First-principles data

Within DFT (LDA), GeP3Te4Y8 (R-3m) is found to have an electronic DOS in a window of about ±0.4 eV centered on the Fermi energy of 0.328 states/eV per atom.
Within BEEF-vdW, Al substituting for Ge (site 1 of 3) in Sr2Ir3CuGe4 (C222) (1 in 12) is found to have an electronic DOS in a window of about ±0.4 eV centered on the Fermi energy of 0.583 states/eV per atom.
Within SOGGA, C3OSc8 (R-3m) is found to have an electronic DOS in a window of about ±0.4 eV centered on the Fermi energy of 0.712 states/eV per atom.
In substituting for Pd (site 2 of 3) in La2Pd4Al3Si (P-4m2) (1 in 16) was studied in DFT (PBEsol), where its electronic DOS in a window of about ±0.4 eV centered on the Fermi energy equals 0.622 states/eV per atom.
Fe at the Ni position (Fe_Ni) in BaGa2Ni (Cmcm) (1 in 8) was studied in DFT (r2SCAN), where its electronic DOS in a window of about ±0.4 eV centered on the Fermi energy equals 0.556 states/eV per atom, its spin polarization near the Fermi level equals -2.93 % and its largest on-site spin moment equals 2.699 μ_B.
Within DFT (r2SCAN), Cu3Sn (P63/mmc) is found to have an electronic DOS in a window of about ±0.4 eV centered on the Fermi energy of 0.248 states/eV per atom.
Within WC, a neutral Pt-on-Ga antisite (8-fold site) in Sr2MgPt4Ga3 (P-4m2) (40-atom cell) is found to have an electronic DOS in a window of about ±0.4 eV centered on the Fermi energy of 0.449 states/eV per atom.
Within DFT (PBEsol), a neutral Ge vacancy defect (Vac_Ge) in Ge2PS3Sc6 (C2/m) (36-atom cell) is found to have an electronic DOS in a window of about ±0.4 eV centered on the Fermi energy of 0.339 states/eV per atom.
Within DFT (r2SCAN), Ge substituting for Al (next to 3 Ag, 5 Al and 5 Cu) in AgCu2Al5 (Cm) (1 in 15) is found to have an electronic DOS in a window of about ±0.4 eV centered on the Fermi energy of 0.275 states/eV per atom.
Cu substituting for Ni in LaNi2Al5 (Immm) (1 in 8) was studied in DFT (PBEsol), where its electronic DOS in a window of about ±0.4 eV centered on the Fermi energy equals 0.350 states/eV per atom.
Within r2SCAN+SOC, a neutral Ir-on-Cu antisite defect (Ir_Cu) in CuIr7 (Fm-3m) (32-atom cell) is found to have an electronic DOS in a window of about ±0.4 eV centered on the Fermi energy of 0.986 states/eV per atom.
Within LAK, Hf3Si2 (P4/mbm) is found to have an electronic DOS in a window of about ±0.4 eV centered on the Fermi energy of 0.578 states/eV per atom.
Within DFT (PBEsol), Cl5Cs2OW (I4mm) (remark: doubtful: the average over energy may be far from the value at the Fermi level itself, and can even change the other way) is found to have an electronic DOS in a window of about ±0.4 eV centered on the Fermi energy of 0.285 states/eV per atom.
A neutral As vacancy defect (Vac_As) in AsHfPTi (P63mc) (32-atom cell) was studied in HLE17, where its electronic DOS in a window of about ±0.4 eV centered on the Fermi energy equals 0.541 states/eV per atom.
Within AM05, Ba4BiSe2 (I41/amd) (remark: doubtful: the average over energy may be far from the value at the Fermi level itself, and can even change the other way) is found to have an electronic DOS in a window of about ±0.4 eV centered on the Fermi energy of 0.641 states/eV per atom.
Within r2SCAN+rVV10, a neutral Ni-on-Fe antisite (next to 3 Fe, 8 Ni and 1 Pd) in Fe4PdNi7 (P-1) (24-atom cell) is found to have an electronic DOS in a window of about ±0.4 eV centered on the Fermi energy of 0.790 states/eV per atom, a spin polarization near the Fermi level of -64.88 %, a net spin magnetisation per cell of 32.51 μ_B and a largest on-site spin moment of 3.146 μ_B.
AlFe3Y2 (P63/mmc) was studied in PBEsol+SOC, where its electronic DOS in a window of about ±0.4 eV centered on the Fermi energy equals 1.136 states/eV per atom, its largest on-site spin moment equals 1.895 μ_B and its largest orbital moment magnitude on any atom equals 0.066 μ_B.
ZrTe (P-6m2) was studied in DFT (PBEsol), where its electronic DOS in a window of about ±0.4 eV centered on the Fermi energy equals 0.258 states/eV per atom, its VRH shear modulus G equals 62.71 GPa, its Hill Young's modulus E_H equals 157.0 GPa, its elastic stiffness constant C11 equals 144.2 GPa, its elastic stiffness constant C12 equals 63.27 GPa and its elastic stiffness constant C13 equals 89.35 GPa.
Within DFT (PBEsol), ScZr4Ni5Sn5 (R3m) is found to have an electronic DOS in a window of about ±0.4 eV centered on the Fermi energy of 0.561 states/eV per atom.
Within DFT (r2SCAN), Al4Cu (I4/mmm) is found to have an electronic DOS in a window of about ±0.4 eV centered on the Fermi energy of 0.296 states/eV per atom.
Within optB88-vdW, a neutral Sr-on-Zr antisite defect (Sr_Zr) in AlO6Sr2Zr (Fm-3m) (40-atom cell) is found to have an electronic DOS in a window of about ±0.4 eV centered on the Fermi energy of 0.635 states/eV per atom.
Within DFT (r2SCAN), AuNiY (P21/c) is found to have an electronic DOS in a window of about ±0.4 eV centered on the Fermi energy of 0.632 states/eV per atom.
Within MS0, a neutral In-on-Co antisite defect (In_Co) in CoInSb (F-43m) (24-atom cell) is found to have an electronic DOS in a window of about ±0.4 eV centered on the Fermi energy of 0.387 states/eV per atom.
Ge2HfTaV2 (P4mm) was studied in r2SCAN+D3(BJ)-ATM, where its electronic DOS in a window of about ±0.4 eV centered on the Fermi energy equals 0.423 states/eV per atom.
Ge7Mn2Y3 (Cmmm) was studied in hybrid DFT (HSE06), where its electronic DOS in a window of about ±0.4 eV centered on the Fermi energy equals 0.392 states/eV per atom.
Nb substituting for Zr in ZrPdAs (P31m) (1 in 9) was studied in DFT (PBEsol), where its electronic DOS in a window of about ±0.4 eV centered on the Fermi energy equals 0.593 states/eV per atom.
A neutral C vacancy (next to 3 Si and 1 Sn) in Sn2Si4C3Ge3 (P1) (24-atom cell) was studied in hybrid DFT (HSE06), where its electronic DOS in a window of about ±0.4 eV centered on the Fermi energy equals 0.107 states/eV per atom.
Within SG4, Au at the Cu position (Au_Cu) in CuHf4Rh (P4/mmm) (1 in 4) is found to have an electronic DOS in a window of about ±0.4 eV centered on the Fermi energy of 0.700 states/eV per atom.
Within r2SCAN+SOC, a neutral Sn vacancy defect (Vac_Sn) (site 4 of 8) in Ge7SiSn8 (P3m1) (48-atom cell) is found to have an electronic DOS in a window of about ±0.4 eV centered on the Fermi energy of 0.175 states/eV per atom.
Within WC, Y at the La position (Y_La) (11-fold site) in Cu2La5Ni5 (C2/m) (1 in 15) is found to have an electronic DOS in a window of about ±0.4 eV centered on the Fermi energy of 0.707 states/eV per atom.
Within BEEF-vdW, a neutral Ni vacancy defect (Vac_Ni) (site 1 of 4) in HfMg3Ni8 (Cm) (36-atom cell) is found to have an electronic DOS in a window of about ±0.4 eV centered on the Fermi energy of 0.869 states/eV per atom.
Within DFT (r2SCAN), GaTa2 (I4/mmm) is found to have an electronic DOS in a window of about ±0.4 eV centered on the Fermi energy of 0.744 states/eV per atom.